Calculated properties

| Crystal | Symmetry | System | Theory | Remark | Effective mass of electrons [mₑ] |
|---|---|---|---|---|---|
| LaBaO2Br | I4mm | - | r²SCAN | - | 0.54 |
| CH4 | No. 217 | - | non-SCC DFTB+LJ (tight binding) | doubtful | 5.01 |
| CdMg4S3Te2 | Imm2 | - | r²SCAN | - | 0.26 |
| Si4H8N2S2 | No. 15 | (100) biaxial strain, ε = -3% | DFT-LDA | - | 1.12 |
| Mg2SnZnO4 | P2/m | - | r²SCAN | doubtful | 0.48 |
| fergusonite LuNbO4 | C2/c | on the lattice of DyNbO4 | r²SCAN | doubtful | 1.87 |
| InAl3As2P2 | Pm | - | LAK | doubtful | 0.36 |
| PtHfSr2O6 | No. 225 | - | mTASK | doubtful | 0.42 |
| Hf2PbSrO6 | No. 44 | - | r²SCAN | - | 0.47 |
| 1T-PtS2 | P-3m1 | - | rVV10 | doubtful: the gap is so narrow that the bands may be inverted | 0.26 |
| B4NPAs2 | No. 115 | - | SCAN | - | 0.32 |
| C6H6N2O4S | Cc | at 3 GPa | GLLB-SC | doubtful | 4.84 |